Ba4SSe3 [Cmmm] by PET-OMat-S (machine-learned potential) → cell volume per atom 36.4 Å³/atom
RhNi4Al5 [P4/mmm] by GGA-PBEsol (remark: without LO-TO splitting) → highest phonon wavenumber at q = 0 (without LO–TO splitting) 389 cm-1